## α-Al2O3 [R-3c], interstitial O next to interstitial O, charge +1, spin 1/2, about C1 symmetry, nucleus: Al with 5 O at 1.77 to 2.11 Å, 2.48 Å from the atom with the most spin
HSE results
remark: the isotropic part lacks core polarization
aluminum-27 A-tensor principal value closest to zero: -0.52 MHz
intermediate-magnitude principal value of the ²⁷Al hyperfine tensor: -3.02 MHz
largest-magnitude principal component of A(²⁷Al): -3.16 MHz